Computed values

Calculations on tetragonal Hf₅Rh₄Cu(110) surface (P4/mmm, No. 123) (9.2 Å thick film) with PBEsol yield a specific surface energy of 1.78 J/m^2.

With r²SCAN, we obtain for tetragonal Sc₃Pd₂(110) surface (P4/mmm, No. 123) (9.2 Å thick film) a specific surface energy of 1.19 J/m^2.

With SevenNet-l3i5 (machine-learned potential), we obtain for orthorhombic In₂Ga₃AsSb₄(010) surface (Imm2, No. 44) (4.4 Å thick film) a specific surface energy of 0.35 J/m^2.

With r²SCAN+rVV10, we obtain for the (110) surface of Sc3Ru2Co (P4/mmm) (8.9 Å film) (remark: doubtful: it includes the strain energy of another functional's geometry) a specific surface energy of 2.32 J/m^2.

Calculations on tetragonal Ti₂MoGa₂(100) surface (P4/mbm, No. 127) (13.5 Å thick film) with HSE06 (remark: doubtful: it includes the strain energy of another functional's geometry) yield a specific surface energy of 2.47 J/m^2.

With r²SCAN, we obtain for monoclinic Sc₅ZrSb₆(010) surface (C2/m, No. 12) (6.1 Å thick film) a specific surface energy of 1.15 J/m^2.

With PET-MAD-S 1.6+D3(BJ) (machine-learned potential), we obtain for orthorhombic CsHg₂InSe₄(001) surface (I222, No. 23) (13.8 Å thick film) a specific surface energy of 0.24 J/m^2.

Calculations on tetragonal YPt₃As(100) surface (I4mm, No. 107) (8.0 Å thick film) with PBEsol yield a specific surface energy of 1.54 J/m^2.

With rev-vdW-DF2, we obtain for the (11-20) surface of CsIBr2 (R-3m) (16.1 Å film) (remark: doubtful: it includes the strain energy of another functional's geometry) a specific surface energy of 0.16 J/m^2.

Calculations on tetragonal Mg₂CdN₂(110) surface (I4/mmm, No. 139) (6.6 Å thick film) with vdW-DF3-opt1 (remark: doubtful: it includes the strain energy of another functional's geometry) yield a specific surface energy of 0.74 J/m^2.

Calculations on hexagonal TaRuGe(112̄0) surface (P6̄m2, No. 187) (6.4 Å thick film) with r²SCAN+rVV10 (remark: doubtful: it includes the strain energy of another functional's geometry) yield a specific surface energy of 2.60 J/m^2.

Calculations on orthorhombic FeSO₄(100) surface (Pmn2₁, No. 31) (11.9 Å thick film) with HSE06 (remark: not the ground state) yield a specific surface energy of 0.35 J/m^2.

Calculations on the (010) surface of Mn2HfWO8 (Cmmm) (10.5 Å film) with HSE06 (remark: not the ground state) yield a specific surface energy of 0.24 J/m^2.

Calculations on tetragonal MgSO₄(100) surface (I4₁/amd, No. 141) (9.9 Å thick film) with LDA (remark: doubtful: it includes the strain energy of another functional's geometry) yield a specific surface energy of 0.55 J/m^2.

With PBEsol, we obtain for the (001) surface of Au3In (Pmmn) (5.1 Å film) a specific surface energy of 0.64 J/m^2.

Calculations on the (110) surface of Rb2TeO2F4 (C2/m) (20.7 Å film) with vdW-DF3-opt1 (remark: doubtful: it includes the strain energy of another functional's geometry) yield a specific surface energy of 0.28 J/m^2.

Calculations on orthorhombic TaMoSi(100) surface (Pnma, No. 62) (10.2 Å thick film) with LDA (remark: doubtful: it includes the strain energy of another functional's geometry) yield a specific surface energy of 3.42 J/m^2.

Calculations on trigonal SrSn₂Ge₂(112̄0) surface (P3̄m1, No. 164) (9.6 Å thick film) with HSE12s+SOC (remark: doubtful: it includes the strain energy of another functional's geometry) yield a specific surface energy of 0.52 J/m^2.

Calculations on rhombohedral Ti₂TaMo₂(0001) surface (R3̄m, No. 166) (13.9 Å thick film) with MACE-MPA-0 (machine-learned potential) yield a specific surface energy of 2.26 J/m^2.

With HSE06, we obtain for orthorhombic GaAl₄PSb₄(100) surface (Imm2, No. 44) (8.5 Å thick film) a specific surface energy of 0.61 J/m^2.

With PET-OMat-S (machine-learned potential), we obtain for monoclinic RbKSe₅(010) surface (Cm, No. 8) (8.4 Å thick film) a specific surface energy of 0.16 J/m^2.

With PBEsol, we obtain for ThCr2Si2-type BaRh₂As₂(101) surface (3.8 Å thick film) a specific surface energy of 1.10 J/m^2.

Calculations on rhombohedral La₄In₃(112̄0) surface (R3̄, No. 148) (14.6 Å thick film) with BEEF-vdW (remark: doubtful: it includes the strain energy of another functional's geometry) yield a specific surface energy of 0.79 J/m^2.

Calculations on monoclinic Ba₈AuIn₂(001) surface (C2/m, No. 12) (15.1 Å thick film) with PET-OMAD-S (machine-learned potential) yield a specific surface energy of 0.36 J/m^2.